Simulation summary

When MoO2Cl2 adsorbed on a full inhibitor layer of aniline (bound by aniline + NH2* → C6H6N* + NH3; 3.8 per nm²), less one molecule per cell, on aminated m-HfO2(001) with 3.8 bridging NH2/nm² and 3.8 bridging OH/nm² (1.06 nm² supercell) is calculated with rev-vdW-DF2//r2SCAN+rVV10 (remark: not checked against measurements; the slab has a lower form), the molecular adsorption energy (negative if bound) is -1.14 eV. When the reaction [C2H3O2]* + RuCpEt(CO)2 → [C2H3O2]Ru(C5H5)Et(CO)* + CO (RuCpEt(CO)2 = dicarbonyl(cyclopentadienyl)(ethyl)ruthenium) at a full inhibitor layer of acetic acid (bound by AcOH → C2H3O2* + ½ H2; 5.6 per nm²) on clean (100)-oriented TiN surface (lateral cell area 1.78 nm², under 10 Pa of gas) is calculated with transition-state theory on optB88-vdW//r2SCAN+rVV10 (remark: not checked against measurements; from a constrained structure, not a true saddle; with estimated vibrations), the log10 of the rate constant of the reaction from the adsorbed state in s⁻¹ (250 °C) is -36.7. We ran transition-state theory on rev-vdW-DF2//r2SCAN+rVV10 on the reaction [C6H5N]H* + Ru(EtCp)2 → [C6H5N]Ru(EtCp)* + EtCpH (Ru(EtCp)2 = bis(ethylcyclopentadienyl)ruthenium) at a full inhibitor layer of aniline (bound by aniline → C6H6N* + H*; 1.4 per nm²) on dried a-SiO2 with strained, exposed Si sites and 1.4 free OH/nm² (lateral cell area 1.45 nm², under 10 Pa of gas) (remark: not checked against measurements; one patch of a glass that a learned potential made; the slab has a lower form; with estimated vibrations) and found that its Arrhenius activation energy of the reaction from the adsorbed state (250 °C) is 2.80 eV, its log10 of the rate constant of the reaction from the adsorbed state in s⁻¹ (250 °C) is -15.9, its log10 of the reverse rate constant in s⁻¹ (250 °C) is 3.5, its Arrhenius activation energy of desorption of the gaseous product (250 °C) is 0.78 eV, its log10 of the rate constant of desorption of the gaseous product in s⁻¹ (250 °C) is 13.0 and its log10 of the reaction probability per collision (250 °C) is -27.0. When the reaction HfCl4 → HfCl3* + Cl* at a full inhibitor layer of FC6H4NH2 (bound by FC6H4NH2 → C6H5NF* + ½ H2; 2.7 per nm²), less one molecule per cell, on W(110) (clean surface) (lateral cell area 1.48 nm², under 10 Pa of gas) is calculated with transition-state theory on optB88-vdW//r2SCAN+rVV10 (remark: not checked against measurements; from a constrained structure, not a true saddle; with estimated vibrations), the log10 of the net rate per site in s⁻¹, ignoring competing reactions (150 °C) is 4.2, the log10 of the net rate per site in s⁻¹, ignoring competing reactions (250 °C) is 4.1 and the log10 of the net rate per site in s⁻¹, ignoring competing reactions (350 °C) is 4.1.